Computed values

With harmonic transition-state theory on r2SCAN+rVV10//rev-vdW-DF2, we obtain for the dissociation of adsorbed Rh(CH2CHCH2)(CO)2 into adsorbed Rh(CH2CHCH)(CO)2 and H on CO-precovered Rh(111) (7.9 CO per nm²) (slab cell with a surface area of 1.01 nm²) (remark: the same calculation in rev-vdW-DF2 missed its lab check on clean surfaces' barriers; the barrier may be too high, as the path starts above the reactants' lowest state; the layer rearranges into a higher form than its reference, and a lower one may exist; the slab's lower magnetic state isn't used; may be too fast, as any rise to the separated fragments isn't counted) a log10 of the forward rate constant in s⁻¹ (200 °C) of 2.7, a log10 of the forward rate constant in s⁻¹ (300 °C) of 4.6, a log10 of the forward rate constant in s⁻¹ (400 °C) of 5.9 and a log10 of the reaction probability per collision from the gas (300 °C, if the layer doesn't block it) of 0.0.